First-principles data

Q: What does r2SCAN meta-GGA give for ReO2F (space group Imma) (wavelength: 633, thickness: 10)?
A: The CIE b* is 4, the chroma C* is 5, the total solar absorptance of a smooth, flat surface is 32 %, the visible light transmittance of a film 10 nm thick is 68 %, the bandwidth of hyperbolic dispersion is 0.00 eV and the difference in reflectivity between polarization directions at a wavelength of 633 nm is 59 points.

Q: What does r2SCAN meta-GGA give for BaAlSiBi (space group I4/mmm, no. 139) (wavelength: 555, thickness: 10)?
A: The CIE b* is -8, the chroma C* is 8, the total solar absorptance of a smooth, flat surface is 47 %, the visible light transmittance of a film 10 nm thick is 39 %, the bandwidth of hyperbolic dispersion is 0.61 eV and the difference in reflectivity between polarization directions at a wavelength of 555 nm is 4 points.